Calculated properties

## KMgCl3·6H2O (space group C2/c, #15)
DFT (r2SCAN) results
electron density of states mass: 0.48 m_e
effective density of conduction states at 300 K: 8.3e+18 per cm³
distance to the next conduction band: 0.83 eV
hole mass: 34 m_e
hole density of states mass: 27 m_e
effective density of valence states at 300 K: 3.5e+21 per cm³

## C8H20N2O4 (space group P-1, #2)
r²SCAN+rVV10 results
electron density of states mass: 11 m_e
effective density of conduction states at 300 K: 8.7e+20 per cm³
distance to the next conduction band: 0.00 eV
hole mass: 35 m_e
hole density of states mass: 18 m_e
effective density of valence states at 300 K: 2e+21 per cm³